{"formula": "monoclinic ordered Zr0.5Ti0.5S3", "sg": "Pm", "xc": "HSE", "computed direct gap E_g^dir [eV]": 1.50, "computed E_g^SOC [eV]": 1.47}
{"formula": "orthorhombic CsCuPuSe3", "sg": "Cmcm", "xc": "HSE", "computed direct gap E_g^dir [eV]": 1.17}